LDA run on zinc-blende cadmium selenide, -3% equibiaxial strain in (110) finished: lowest zone-center optical phonon frequency (negative if imaginary) = 182.8 1/cm
r2SCAN run on 4H-SiC (space group P63mc) finished: lowest zone-center optical phonon frequency (negative if imaginary) = 200.3 1/cm, direction-averaged lattice contribution to the thermal conductivity at 300 K = 407.8 W/(m K), basal-plane (⊥ c) lattice thermal conductivity at T = 300 K = 438.0 W/(m K), c-axis κ_lat at 300 K = 347.5 W/(m K), isotropic average of the lattice thermal conductivity tensor at 300 K in the absence of isotopic disorder = 460.3 W/(m K); vs expt.: thermal conductivity = 4.9 W/(cm K) (4H, 298 K, high purity), thermal conductivity = 471 W/(m K) (4H, single crystal, in the basal plane, 300 K, semi-insulating), thermal conductivity = 324 W/(m K) (4H, single crystal, along c, 300 K, semi-insulating)
MACE-MPA-0 (machine-learned potential) run on La2Ni4ZnGe3 (space group P-4m2, no. 115), keeping the La2Rh4ZnGe3 lattice finished: lowest zone-center optical phonon frequency (negative if imaginary) = 59.05 1/cm
r2SCAN+D3(BJ) run on bismuth oxyfluoride (space group P3m1, no. 156) (remark: doubtful) finished: lowest zone-center optical phonon frequency (negative if imaginary) = 95.20 1/cm
PBEsol run on AuPdSn (space group F-43m, no. 216) finished: lowest zone-center optical phonon frequency (negative if imaginary) = 112.8 1/cm
PET-OMAD-S (machine-learned potential) run on Mg2Zn3S4Se (space group R3m, no. 160), keeping the Mg2Cd3S4Se lattice finished: lowest zone-center optical phonon frequency (negative if imaginary) = 38.36 1/cm
MACE-MPA-0 (machine-learned potential) run on In5Ge (space group Cmmm) (remark: doubtful: it relaxed to a cell whose proportions differ from the given one's by over 8%) finished: lowest zone-center optical phonon frequency (negative if imaginary) = 11.54 1/cm
r2SCAN run on Hg2Ge2P3Sb (space group C2), on the lattice of Hg2Ge2P3As finished: lowest zone-center optical phonon frequency (negative if imaginary) = 27.93 1/cm
PET-OMAD-S (machine-learned potential) run on In4AlAs5 (space group R3m, no. 160) finished: lowest zone-center optical phonon frequency (negative if imaginary) = 31.18 1/cm
PBEsol run on NaSrAs (space group F-43m, no. 216) finished: lowest zone-center optical phonon frequency (negative if imaginary) = 148.2 1/cm, ⟨ε_∞⟩ = 6.547, n_∞ (orientational average) = 2.559, refractive index difference n_e − n_o = 0.000
PBEsol run on Au5Pd (space group P4/mmm, no. 123) finished: lowest zone-center optical phonon frequency (negative if imaginary) = 42.97 1/cm
GAM run on Ca3Cd2Cu2As4 (space group P-3m1, no. 164) finished: lowest zone-center optical phonon frequency (negative if imaginary) = 45.05 1/cm
BEEF-vdW run on V4Pt (space group C2/m) finished: lowest zone-center optical phonon frequency (negative if imaginary) = 96.61 1/cm
PET-OMAD-S (machine-learned potential) run on PtGe2 (space group Pnnm) finished: lowest zone-center optical phonon frequency (negative if imaginary) = 63.66 1/cm
PET-OMat-S (machine-learned potential) run on Zn5Hg3S8 (space group P3m1, no. 156) finished: lowest zone-center optical phonon frequency (negative if imaginary) = 19.83 1/cm
PBEsol run on infinite-layer SrCuO2, +0.75% [100] uniaxial strain finished: lowest zone-center optical phonon frequency (negative if imaginary) = 146.8 1/cm
PET-OMat-S (machine-learned potential) run on Mo2PtNi (space group Pmm2, no. 25) finished: lowest zone-center optical phonon frequency (negative if imaginary) = 100.8 1/cm
SevenNet-l3i5+D3(BJ) (machine-learned potential) run on LaHBrI (space group R3m, no. 160), pressure: 1.5 GPa finished: lowest zone-center optical phonon frequency (negative if imaginary) = 74.10 1/cm
r2SCAN run on Ta3NbCo4Ge4 (space group P-43m, no. 215) finished: lowest zone-center optical phonon frequency (negative if imaginary) = 120.5 1/cm
PBEsol run on SrCd2PtPb (space group I4mm, no. 107), keeping the SrMg2PtPb lattice finished: lowest zone-center optical phonon frequency (negative if imaginary) = 45.83 1/cm
HSE06 run on B19 VPt (space group Pmma, no. 51) finished: lowest zone-center optical phonon frequency (negative if imaginary) = -42.64 1/cm
vdW-DF2 run on GaAlSe2 (space group P-6m2, no. 187) finished: lowest zone-center optical phonon frequency (negative if imaginary) = 20.36 1/cm
WC run on silicon-III finished: lowest zone-center optical phonon frequency (negative if imaginary) = 149.9 1/cm
r2SCAN run on AgI3 (space group R-3m, no. 166) finished: lowest zone-center optical phonon frequency (negative if imaginary) = 32.82 1/cm